Computed values

crystal, space group, system, functional, remark, result
ZnNiPdCa2, #44, ε_biax = -1.5% in the (001) plane, PET-OMat-S (machine-learned potential), without LO-TO splitting, ω_max(Γ) 210 cm⁻¹
Ge6SiO8, #216, -, r²SCAN, -, calculated band gap E_g 2.8 eV
ZrYF6, #225, [110] axis strained uniaxially by +1%, PBEsol, -, lowest zone-center optical phonon frequency (negative if imaginary) 58.77 cm⁻¹
ZnPt3Ca2, #166, -, PET-OMAD-S (machine-learned potential), -, mean atomic volume 18 A^3/atom
Sr2Mg3O5, Immm, +0.8% uniaxial strain along [001], PBEsol, -, calculated band gap E_g 1.8 eV
BaHBrCl, #6, -, HSE06, doubtful: it includes the strain energy of another functional's geometry, mixing enthalpy with respect to P2/m BaHBr2 and P2/m BaHCl2 11.42 meV per atom
In3Zr2HfMg6, #12, -, PBEsol, -, D(E) averaged from about 0.4 eV below to about 0.4 eV above E_F 0.460 states/eV per atom; VRH shear modulus G 46.90 GPa; E_Hill 115.6 GPa; maximum phonon frequency at Γ (simulation cell) 290.9 cm⁻¹; mixing enthalpy with respect to P4/mmm Mg2HfIn and P4/mmm Mg2ZrIn -0.065 meV per atom; VRH Poisson's ratio 0.232
TiZr2MoN4, P3m1, on the lattice of TiNb2MoN4, BLYP, -, total magnetic moment per atom 0.0 Bohr magnetons per atom